With DFT-r2SCAN, we obtain for trigonal NdEr₂O₃Br₃ (space group P3̄m1) (remark: 4f moments left out) a magnetization M of 0.00 μB/atom.

With DFT-r2SCAN, we obtain for hexagonal Mn₂SeS (space group P6₃/mmc) a crystal density of 4.97 g cm⁻³, an energy relative to competing phases of 49 meV per atom and an E_coh per atom of 3.97 eV/atom.

With DFT-PBEsol, we obtain for hexagonal BaNi₂Ge (space group P6₃/mmc) an electron-phonon resistivity at room temperature along the direction of highest conductivity of 15.34 μΩ·cm, a maximum-to-minimum directional resistivity ratio of 14.46, a Ziman resistivity ρe-ph at T = 77 K of 4.29 μΩ·cm, a phonon-limited TCR at room temperature of 0.35 % per K, an electron momentum relaxation time at room temperature (Drude model) of 9.1 fs and a plasma frequency (PBEsol) of 4.93 eV.

Calculations on tetragonal Cs₃BiBr₆ (space group P4₂/m) with DD-r2SCANH with spin-orbit coupling yield a calculated Eg of 4.34 eV.

Calculations on orthorhombic CrAsS (space group Pmn2₁) with r2SCAN+rVV10 yield a max. atomic moment of 2.78 μB, a saturation magnetization of 0.66 T and an energetic preference for ferromagnetism over the lowest-lying alternative ordering of 6 meV per magnetic atom.

Calculations on K2NiF4-type Rb₂ZnF₄ with DFT-r2SCAN yield a crystal density of 4.44 g cm⁻³, an energy relative to competing phases of -12 meV per atom and an E_coh per atom of 3.78 eV/atom.

Calculations on monoclinic Sn₅SiO₄(PO₄)₂ (space group Cc) with r2SCAN+rVV10 yield a crystal density of 4.49 g cm⁻³ and an E_coh per atom of 5.21 eV/atom.

With DFT-PBE, we obtain for trigonal CdSb₂O₆ (space group P3̄1m) a mh* along the heaviest direction of 15.62 m₀, a hole DOS mass of 11.79 m₀, a splitting between the top two valence bands at the VBM of 0.41 eV and a minimum energy spacing between the highest and second-highest valence bands near the band edge of 0.10 eV.

With DFT-HSE06, we obtain for BiGeO2(AsO4) (space group P1) a magnetization M of 0.00 μB/atom.

With DFT-HSE06, we obtain for monoclinic LiMoO₃F (space group C2/m) a calculated direct band gap of 4.94 eV, a crystal density of 3.67 g cm⁻³ and an energy relative to competing phases of 7 meV per atom.

With r2SCAN+U, we obtain for rhombohedral Li₂FeIO₆ (space group R3̄) a crystal density of 4.86 g cm⁻³ and an energy relative to competing phases of 7 meV per atom.

With phonons alone in r2SCAN, at 300 K, we obtain for tetragonal Th₂InH₄ (space group I4/mcm) a mean free path of conduction electrons at room temperature with the r2SCAN meta-GGA of 9.6 nm.